{"formula": "the Σ59 (553)[1-10] symmetric tilt grain boundary in diamond-cubic C", "xc": "r2SCAN", "remark": "from thin grains and few k-points, so it can be tenths of an eV off", "highest occupied level relative to the bulk valence band maximum [eV]": -0.24, "lowest empty level relative to the bulk conduction band minimum [eV]": -0.17}